Calculations on a surface Si atom (bonded to 2 O and C, and to O of the adsorbate; 1.8 Å below the adsorbate-free surface's top heavy atom) beside reacted benzaldehyde (turned into C8H9O (with CH3 from the slab, on Si)) on amorphous SiO2 with 4.1 Si-CH3 per nm² (coverage 0.69 per nm²) with r²SCAN+rVV10 (remark: one small patch, and a learned potential made the glass; other products may be lower) yield a length of the shortest silicon–oxygen bond of 1.63 Å, a max. Si-O bond distance of 1.64 Å, a Si–C bond length of 1.84 Å and a Si–O(ads) bond length of 1.62 Å.